First-principles data

According to PET-MAD-S 1.6 (machine-learned potential), a (110) slab of HfTiN$_{2}$ (P4/mmm) (10.9 Å thick film) has a surface energy of 1.3 J/m2.

According to RPBE, a (0001) slab of rhombohedral Ni$_{3}$S$_{2}$ (4.8 Å thick film) (remark: doubtful: it includes the strain energy of another functional's geometry) has a surface energy of 1.0 J/m2.

According to PBE+D3(BJ), a (100) slab of AgCu$_{2}$AuSn$_{2}$ (I4mm) (6.2 Å thick film) (remark: doubtful: it includes the strain energy of another functional's geometry) has a surface energy of 1.2 J/m2.

At the DFT (r2SCAN) level, a (112̄0)-oriented rhombohedral Al₂GaInP₄ surface (R3m, no. 160) (film 3.9 angstroms in thickness) (remark: doubtful: it includes the strain energy of another functional's geometry) shows a surface energy of 0.7 J/m2.

At the DFT (PBE) level, a (0001) slab of rh-In$_{2}$O$_{3}$ (4.9 Å thick film) shows a surface energy of 1.1 J/m2.

At the DFT-LDA level, a (11-20) slab of In$_{2}$AlAs$_{3}$ (P3m1) (8.5 Å thick film) (remark: doubtful: it includes the strain energy of another functional's geometry) shows a surface energy of 0.7 J/m2.

At the DFT (PBE) level, a (010) slab of monoclinic ZrO$_{2}$ (P2$_{1}$/c) (7.9 Å thick film) shows a surface energy of 2.2 J/m2. When ZrO2 (monoclinic, P21/c) is measured, the mean surface energy is 3.4 J/m² (surface enthalpy, anhydrous surface, averaged over facets, calorimetry on nanoparticles).

According to DFT (PBEsol), a (110) slab of B2 CaCd (Pm-3m) (8.0 Å thick film) has a surface energy of 0.7 J/m2.

At the DFT (PBEsol) level, a (010) slab of AlGa$_{3}$As$_{4}$ (Cm) (7.9 Å thick film) (remark: doubtful: it includes the strain energy of another functional's geometry) shows a surface energy of 0.7 J/m2.

At the PET-OMat-S (machine-learned potential) level, a (001) slab of Nb$_{2}$MoSi$_{6}$ (C222) (19.6 Å thick film) shows a surface energy of 1.8 J/m2.

At the DFT (PBEsol) level, the (100) surface of GaAl2 (C2/m) (21.1 Å film) shows a surface energy of 0.8 J/m2.

At the DFT (PBEsol) level, the (11-20) surface of LaYS3 (P3m1) (9.0 Å film) shows a surface energy of 0.7 J/m2.